| Compound | Symmetry | System | Functional | Remark | Result | observed |
|---|---|---|---|---|---|---|
| orthorhombic MnFeP2 | Pmc21 | - | r²SCAN, for the best-conducting or the mean polarisation | above a zero of ε1 at 0.77 eV that is too damped to count | energy ħω_pl of the lowest plasma resonance (highest-conductivity or mean polarisation) 22.42 eV | - |
| cubic TiTaOs2 | Fm-3m | wavelength: 633, thickness: 10 | r²SCAN, for the best-conducting or the mean polarisation | above a zero of ε1 at 1.09 eV that is too damped to count | energy ħω_pl of the lowest plasma resonance (highest-conductivity or mean polarisation) 15.90 eV | - |
| triclinic Cu2ZnSiSeS3 | P1 | - | r²SCAN+rVV10 | - | volume 18 Å^3/atom | - |
| orthorhombic TaSbO4 | Pnna | - | a calculation of effective masses (r²SCAN on HSE06's structure, without spin-orbit coupling) | - | conduction-band density of states effective mass 3.53 m0; DOS effective mass m_d* for holes 5.34 m0; ⟨m_h*⟩ 3.06 m0; minimum energy separation to the next conduction band for states near the CBM 0.00 eV; m*_e along the lightest axis 1.18 m0; largest principal value of the conduction-band effective mass tensor 1.92 m0 | - |
| tetragonal Zr2Pd3Cd | P4mm | - | DFT-r2SCAN | - | bulk modulus B 141 GPa | - |
| rhombohedral Bi4SeS2 | R-3m | - | DFT (LDA) | - | crystallographic density D_x 8.51 g/cm^3; energy relative to competing phases 32 meV/atom; D(E_F) 0.13 per eV per atom | - |
| hexagonal LaNi4Cu | P-6m2 | (11-20)-oriented surface | DFT-r2SCAN | - | surface energy γ 1.8 J m⁻² | - |
| triclinic Mo2TcSe4 | P-1 | - | Boltzmann equation in r²SCAN+rVV10 | without scattering by electrons; metallic, and in good metals electrons carry most of the heat; the lattice part leaves out scattering by electrons, so may be too high | κ_L,max/κ_L,min at 300 K (r2SCAN, BTE) 1.21; lowest directional κ_L at 300 K (r2SCAN, phonon BTE) 6.37 W/(m·K); isotropically averaged lattice contribution to the thermal conductivity at 300 K (vdW-corrected r2SCAN) 7.01 W/(m·K) | - |
| TiPtZn2 | Fm-3m | - | DFT-PBEsol | - | bulk modulus B 170 GPa | - |
| Sc3AgS | Cmcm | - | DFT-r2SCAN | - | bulk modulus B 84 GPa | - |
| orthorhombic Sn3Te4 | Cmmm | - | DFT-r2SCAN | - | bulk modulus B 32 GPa | - |
| orthorhombic Sc2Zr2Co2In5 | Pbam | - | DFT-r2SCAN | - | shear modulus 41 GPa; E 107 GPa | - |
| monoclinic Pr2CuFeO6 | P21/c | - | Boltzmann equation in the hybrid HSE06 | - | off-diagonal fraction κ_OD/κ_L at 300 K from phonon Boltzmann transport at the HSE06 level 8.99 %; mean frequency-normalised phonon linewidth at 300 K from HSE06 Boltzmann transport 2.49 % | - |
| triclinic Cu2Fe3S10 | P1 | - | DFT-r2SCAN | - | bulk modulus B 120 GPa | - |
| Mg2AlAsN4 | Pmn21 | - | DFT-r2SCAN | - | bulk modulus B 160 GPa | - |
| orthorhombic strontium hafnium sulfide | Pnma | - | HSE06+D3 | - | theoretical minimum direct energy gap 1.28 eV; crystallographic density D_x 5.58 g/cm^3; energy relative to competing phases -51 meV/atom | - |
| orthorhombic Y3Ag | Pnma | - | DFT-r2SCAN | - | bulk modulus B 47 GPa | - |
| monoclinic Cu2Ga2TeS3 | C2 | - | DFT-r2SCAN | - | lattice thermal conductivity κ_a at 300 K from r2SCAN BTE calculations 8.51 W/(m·K); κ_L along b at 300 K (r2SCAN, phonon BTE) 6.90 W/(m·K); c-axis lattice thermal conductivity at 300 K from the Boltzmann transport equation with r2SCAN 8.24 W/(m·K); Λ_50 at 300 K (phonon BTE, r2SCAN) 186.6 nm; isotopically pure average lattice thermal conductivity at 300 K (r2SCAN, BTE) 7.98 W/(m·K); 4-phonon to total scattering rate ratio τ_4ph⁻¹/τ_tot⁻¹ for heat-carrying modes at 300 K (r2SCAN) 11.6 % | - |
| ZrTiCo | Pnma | (111) surface, no spin | DFT-r2SCAN | - | surface energy γ 2.2 J m⁻² | - |
| orthorhombic calcium titanium trioxide | - | temperature: 300 | DFT-PBEsol | - | largest eigenvalue of the κ_l tensor at 300 K (Peierls–Boltzmann equation, DFT-PBEsol) 3.50 W/(m·K); average lattice thermal conductivity of the isotopically pure crystal at 300 K (BTE, PBEsol) 3.29 W/(m·K); relative contribution of four-phonon processes to the scattering of heat-carrying modes at 300 K, from the Boltzmann transport equation with the PBEsol functional 18.9 %; Λ_50 (PBEsol phonon BTE, 300 K) 1.8 nm; PBEsol lattice thermal conductivity κ_a at T = 300 K from the Peierls–Boltzmann equation 3.50 W/(m·K); κ_ph,b (300 K, PBEsol BTE) 3.14 W/(m·K) | thermal conductivity 0.0473 W/(cm K) (317.8 K) |
| KGaTe2 | I-42d | - | DFT-HSE06 | - | theoretical minimum direct energy gap 2.13 eV | - |
| rhombohedral Y2PdSe | R-3m | - | r²SCAN+rVV10 | - | shear modulus 30 GPa; E 79 GPa | - |
| monoclinic Cd5ZnO6 | C2/m | - | DFT-r2SCAN | - | volume 12 Å^3/atom | - |
| trigonal SrZn2Sb2 | P-3m1 | - | r²SCAN+rVV10 | - | bulk modulus B 50 GPa | - |
| hexagonal CaAl2P2 | P63/mmc | - | DFT-r2SCAN | - | TD-DFT optical penetration depth δ_p at λ = 30.4 nm 50.3 nm; TD-DFT optical penetration depth δ_p at λ = 58.4 nm 66.7 nm; R(30.4 nm) from TDDFT 0.54 %; R(58.4 nm) from TDDFT 2.5 % | - |
| orthorhombic LiPrIn2 | Cmcm | - | r²SCAN+rVV10 | - | enthalpy of formation -0.6 eV/atom | - |
| rhombohedral MnIrBr6 | R-3 | - | DFT-r2SCAN | - | total magnetic moment per atom 0.5 μ_B/atom | - |
| monoclinic Y3BiS6 | P21/m | - | DFT-r2SCAN | - | total magnetic moment per atom 0.0 μ_B/atom | - |
| tetragonal Sc4CSb2 | I4/mmm | - | r²SCAN, with independent particles | - | Im(ñ) of the film at 365 nm 2.03; n_film(365 nm) 2.97 | - |
| rhombohedral Sr3W2O9 | R-3c | - | DFT-HSE06 | - | theoretical E_gap 4.2 eV | - |
| tetragonal BaAgTeF | P4/nmm | - | DFT-HSE06 | - | theoretical E_gap 2.5 eV | - |
| Mo2GaC MAX phase | P63/mmc | - | DFT-r2SCAN | - | shear modulus 101.3 GPa; E 261 GPa | - |